We ran DD-PBE0 on HSE06 geometries on a Ga$_{As}$-H$_{i}$ pair in zinc-blende gallium arsenide [F-43m, #216] (charge 0, spin 1/2, about Cs symmetry, nucleus: As with 4 Ga at 2.44 to 2.47 Å, 3.95 Å from the atom with the most spin, mean of 2 alike) (remark: rough, as it's sensitive to the k-mesh) and found that its eQV_zz/h at the ⁷⁵As nucleus is -7.05 MHz.